formula & case & theory & remark & closest Ta-Si approach [angstrom] & closest Ta-Ti approach [angstrom] & Ta solute Bader net charge [e] & solute-induced expansion normal to the boundary (relative to the clean boundary) [angstrom] \\
\hline
substitutional Ta (on Ti) at the (131) twin interface in Strukturbericht C54 TiSi2 & 2.74 solute atoms nm⁻², cell setting with a shortest and c longest & r2SCAN & the solute's site lies off the boundary plane & 2.58 & 3.15 & 0.90 & 0.03 \\